DFT results

[DFT-r2SCAN] Ba4GeTeIBr [P2/m, no. 10] (remark: doubtful: the gap is so narrow that the bands may be inverted): reciprocal of the direction-averaged inverse hole effective mass = 0.505 m_e
[DFT-PBEsol] Na4Y2ScInSe8 [C2/m, no. 12]: reciprocal of the direction-averaged inverse hole effective mass = 0.311 m_e, ΔE_mix vs. P2/m Na2YScSe4 and P2/m Na2YInSe4 = 4.783 meV/atom
[r2SCAN-L] LaYSc2O8 [Cm] (remark: doubtful): reciprocal of the direction-averaged inverse hole effective mass = 2.610 m_e
[DFT-PBEsol] Cs2Ni3Te4 [Fmmm, no. 69] (remark: doubtful: the gap is so narrow that the bands may be inverted): reciprocal of the direction-averaged inverse hole effective mass = 0.703 m_e
[mBEEF] Mg3HgTe2Se2 [Cmm2] (remark: doubtful): reciprocal of the direction-averaged inverse hole effective mass = 0.361 m_e
[rVV10] PdN2O6 [P2_1/c, no. 14] (remark: doubtful): reciprocal of the direction-averaged inverse hole effective mass = 3.688 m_e
[optPBE-vdW] BaLuAuTe3 [Cmcm, no. 63]: reciprocal of the direction-averaged inverse hole effective mass = 0.287 m_e
[rVV10] MgGeF4 [P1, no. 1]: reciprocal of the direction-averaged inverse hole effective mass = 3.017 m_e, G_VRH = 12.18 GPa, aggregate Young's modulus Y (VRH) = 32.01 GPa, ν_VRH = 0.315
[DFT-HSE06] Ba2CaPbTi4O12 [Fmm2, no. 42]: reciprocal of the direction-averaged inverse hole effective mass = 2.340 m_e
[DFT-r2SCAN] La2ScAlO6 [R-3, no. 148] (remark: doubtful): reciprocal of the direction-averaged inverse hole effective mass = 1.065 m_e
[DFT-PBEsol] AgAuIn2O4 [P2/m, no. 10]: reciprocal of the direction-averaged inverse hole effective mass = 0.493 m_e, ΔE_mix vs. R-3m AgInO2 and R-3m AuInO2 = -12.33 meV/atom
[DFT (LDA)] Cd3SSeTe [Cc, no. 9]: reciprocal of the direction-averaged inverse hole effective mass = 0.147 m_e